Simulation summary

Ag at the (11-23)[1-100] symmetric tilt grain boundary in hcp Ru, substituting for Ru 1.7 Å from the boundary plane, one solute atom per 0.83 nm²
functional: r²SCAN
remark: this method missed its lab check
dopant or impurity segregation energy, bulk Ru substitutional site as zero (negative if trapped): -0.44 eV

gaseous TaS2, name: tantalum disulfide
functional: G0W0@ωB97X-D3(BJ)//ωB97X-D3(BJ)
remark: not checked against measurements
binding energy of the occupied level numbered 7 from the HOMO, degenerate sets counted once: 11.3 eV
binding energy of the occupied level numbered 8 from the HOMO, degenerate sets counted once: 20.1 eV
binding energy of the occupied level numbered 9 from the HOMO, degenerate sets counted once: 20.3 eV

bare Co(0001), N atom (bonded to 3 F, and to Co of the surface) of intact adsorbed NF3, coverage 1.19 per nm²
functional: r2SCAN on r2SCAN+rVV10 geometries
remark: at best metastable, as a reacted form is lower
ground-state Bader charge of N: 0.73 e
Q_Bader of N (final state, incl. core-hole charge): 0.27 e
ground-state spin moment on the nitrogen atom: 0.00 Bohr magnetons
local spin moment ms(N) with the core hole present: -0.45 Bohr magnetons
Bader electrons gained by the adsorbate upon core-hole creation (overestimates the charge transfer): 1.13

HfF4(100), ligand transfer F* + SiHCl(CH3)2 → Cl* + SiHF(CH3)2, which hands Cl to a top Hf atom (originally bonded to 6 F), 1.52 nm² cell
functional: RPBE//r2SCAN+rVV10
remark: not checked against measurements
ΔE of the deepest bound state found vs. the separated reactants: 0.01 eV
reaction energy from the most strongly bound state found to the separated products: 0.01 eV

silylation channel of the gas-phase CrO2Cl2 + Si2Cl6 reaction leading to CrO2(SiCl3)Cl + SiCl4
functional: PBE0-D3(BJ)//ωB97X-D3(BJ)
remark: not checked against measurements
singlet TS enthalpy relative to isolated reactants (T = 298 K): 208.2 kJ/mol

gaseous CrO2(OiPr)2, name: diisopropoxodioxochromium
functional: ωB97M-V without VV10//ωB97X-D3(BJ)
μ_tot: 3.38 D

tantalum hemicarbide in P-3m1, No. 164, calcium replacing tantalum (CaTa)
functional: RPBE on r2SCAN geometries
remark: not checked against measurements
Ca impurity formation energy, referenced to bulk Ca and bulk Ta: 3.56 eV

Bi atom occupying an W site in amorphous W2C, mean over sites
functional: PBEsol on r2SCAN geometries
remark: not checked against measurements; a learned potential made the glass; some hops don't start from their lowest state; some hops differ from the host atom's; only 2 sites gave a value; sites were chosen for an easy hop of the host's atom
attractive interaction energy with a neighbouring W vacancy (negative if repulsive): 0.44 eV
vacancy-hop activation energy relative to W self-diffusion (migration barrier difference minus binding energy): -1.35 eV

low-cristobalite SiO2(101) (single-silanol coverage: 4.9 nm⁻²), band of the torsion of OH bonded to Si (mixed with the Si-O stretch of OH bonded to Hf and Si; one mode per cell) at the reacting site after the step O-Hf(OMe)3* → O-HfH(OMe)2* + H2C=O (earlier: Hf(OMe)4 monomer binds at O-H and loses OMe as MeOH), 1.6 nm² cell
functional: rev-vdW-DF2
remark: such values missed their lab check in r2SCAN+rVV10; the product may have lower forms
harmonic vibrational wavenumber ν̃: 842 cm⁻¹

the third transition state in the aqueous cleavage of the Si-O bond of SiF3-OAl(OH)3⁻ (a cluster model of a silicate of Al) by water (helped by H3PO4), 3 further explicit waters, etchant at 1 mol/L, associative path; at this point: Si-O forms
functional: B3LYP-D4/C-PCM
distance between the central Si and the leaving O: 1.773 Å
imaginary frequency magnitude: 77 cm⁻¹
internuclear distance of the nascent Si–O bond: 2.936 Å
∠(forming bond, bond to LG): 85 degrees

Zn atom occupying an W site in amorphous W36Si14N50, mean over sites
functional: RPBE on r2SCAN geometries
remark: not checked against measurements; a learned potential made the glass; the glass settled further at some sites
substitutional energy with respect to bulk zinc and bulk tungsten: 0.11 eV

hydroxylated monoclinic HfO2(-111) with terminal and bridging OH densities of 2.3 and 2.3 nm⁻² respectively, band of the symmetric Mo-O stretch of O bonded to Hf and Mo (one mode per cell) at the reacting site after the step O-H* + O-MoO2Cl* → (O)2MoO2* + HCl (earlier: MoO2Cl2 binds at O-H and loses Cl as HCl), 1.3 nm² cell
functional: rev-vdW-DF2
remark: not checked against measurements; other bonds also changed, which the equation doesn't show; the product may have lower forms
IIR per cell (E ⊥ surface): 120 km/mol

wurtzite aluminum nitride, zirconium-silicon pair (ZrAl–SiAl), charge 0, spin 1, about C1 symmetry, nucleus: Al with 4 N at 1.83 to 1.90 Å, 3.21 Å from the atom with the most spin
functional: PBEsol on HSE06 geometries
²⁷Al nuclear quadrupole coupling constant (NQCC): -3.74 MHz
N↑ − N↓ in the atom's Voronoi cell: 0.021 electrons

purple plague in Fm-3m, No. 225, vacancy-assisted silver migration, on Al's site, paired with a vacancy of Al
functional: PBEsol on r2SCAN geometries
remark: the same calculation in r2SCAN missed its lab check
Q at fixed vacancy concentration: 0.86 eV

amorphous indium-gallium oxide (2:1 In:Ga), nearest metal to an H on metal at an O vacancy holding one H (charge -1; with two electrons trapped on metals)
functional: LAK ΔSCF on r2SCAN geometries
remark: not checked against measurements; a learned potential made the glass; most sites may ionize in a larger cell; some sites include a lasting rearrangement of the glass; most sites are probably less stable than at charge +1
1σ width of the In 3d core-level shift (CLS) distribution for the 8 sites where that species is In: 0.36 eV

the reaction Cu(hfac)(cod)(g) + 3 Al(CH3)3(g) → CuAl2(s) + Al(hfac)(CH3)2(g) + cod(g) + 7/8 CH3CCH(g) + 35/8 CH4(g), cod: 1,5-cyclooctadiene, hfac: hexafluoroacetylacetonate
functional: rev-vdW-DF2
remark: this method missed its lab check, putting depositions too far uphill
ΔE_elec of reaction: -2.90 eV
ΔG_rxn (200 °C, each gas at 1 bar): -4.24 eV
ΔG_rxn (300 °C, each gas at 1 bar): -4.52 eV
ΔG_rxn (400 °C, each gas at 1 bar): -4.79 eV